Formula, Space group, Functional, Hole effective mass (harmonic mean over directions) [m0]
Ag3SbO3, "R3c, No. 161", DFT-PBEsol, 1.151